Simulation summary

| Crystal | System | Method | Result |
|---|---|---|---|
| orthorhombic GeS | Ti_Ge center | the study of a defect in HSE06 (with r²SCAN+rVV10's lattice and size correction) | defect's donor level by HSE06, below the conduction-band bottom 0.98 eV; defect's acceptor level by HSE06, above the valence-band top 1.56 eV; defect's deepest level by HSE06, from the nearer band edge 0.71 eV |
| sulvanite NbCu3Te4 | - | r²SCAN+rVV10 | shear modulus 12 GPa; Young's modulus 33 GPa |